Simulation summary

crystal  system  functional  remark  result
Ta_Mo in MoSi2(10-11) (hexagonal, Si termination, site depth 2.4 Å)  -  rev-vdW-DF2  -  Ta–Mo nearest-neighbour distance 3.12 angstrom
initially bare α-Al2O3(1-102) slab carrying 0.8 adsorbed HF per nm²  reaction HF(g) → HF(surface, split or whole), 1.22 nm² cell  (RPA+rSE)@PBEsol//r2SCAN+rVV10  not checked against measurements  coverage-averaged reaction energy, 0 → this coverage -2.17 eV
β-Si3N4(0001) with a mixed termination of 6.0 NH and 6.0 Cl per nm²  etch step (*N)2(*NH)SiCl + HF(g) + HF(g) → (*N)(*NH)SiClF + *NH + HF(g) (HF breaking the Si-N back bond (to *N), with a second HF as the proton's relay), 1.50 nm² cell  RPBE//r2SCAN+rVV10  r2SCAN+rVV10 missed its lab check on barriers; a higher saddle may lie on the way; the saddle covers only a later part of the step; the saddle covers only part of the step  backward barrier from the surface-bound products 2.01 eV
α-cristobalite SiO2(101) with 4.9 single silanols per nm²  gain peak (mostly the B-O stretch of O bonded to B and Si) in the infrared difference spectrum (after less before, reacting groups only, field normal to the surface, 20 cm-1 line width) of the step O-SiMe3* + BCl3 → O-BCl2* + SiMe3Cl (earlier: SiMe3(NMe2) binds at O-H and loses NMe2 as HNMe2), 1.6 nm² cell  r2SCAN+rVV10  not checked against measurements; the product may have lower forms  height-matched single-line IR intensity gained per simulation cell 390 km/mol